DFT results

amorphous WO3, over 3 cells of 108 atoms by rev-vdW-DF2 on r2SCAN+rVV10 geometries (remark: a learned potential made the glass; its cells are open ones, with large voids) → computed median Γ–Γ gap including band-tail levels 2.37 eV